Calculated properties

Task: estimate the RPBE result for S diffusion along the coincidence interface of Mo(001) with TiN(001) (8:9 coincidence cell, rotation angle 45°, TiN strained by -0.7% and -0.7%) (remark: the same calculation in r2SCAN missed its lab check; an idealized interface).
Answer: segregation energy from its most stable site in bulk Mo (negative if bound) -2.46 eV

Q: What does DFT-r2SCAN give for Zn diffusion along the Σ9 (114)[1-10] symmetric tilt grain boundary in bcc Mo (remark: this method missed its lab check)?
A: The segregation energy from its most stable site in bulk Mo (negative if bound) is -0.73 eV.